First-principles data

C (carbon) in No. 227, vanadium at a substitutional site, charge 0, spin 1/2, about D2d symmetry, nucleus: V with 12 C at 1.81 to 2.58 Å, part of the defect and with the most spin | HSE06 hybrid DFT (remark: not checked against measurements) | ⁵¹V quadrupolar coupling constant: -6.25 MHz | EFG asymmetry parameter η: 0.00
4H-silicon carbide, Be substitutional on Si neighboring a vanadium substitutional on Si, 4H polytype, charge 0, spin 1/2, on the hexagonal site of Si and the quasi-cubic site of Si, about C1 symmetry, nucleus: V with 4 C at 1.85 to 1.97 Å, part of the defect, 4.45 Å from the atom with the most spin | HSE06 hybrid DFT (remark: not checked against measurements) | ⁵¹V quadrupolar coupling constant: -3.64 MHz | EFG asymmetry parameter η: 0.65
monoclinic hafnium oxide, vanadium substitutional on Hf, charge -1, spin 1, about C1 symmetry, nucleus: V with 7 O at 2.02 to 2.30 Å, part of the defect and with the most spin | r2SCAN on HSE06 geometries (remark: not checked against measurements) | ⁵¹V quadrupolar coupling constant: -4.48 MHz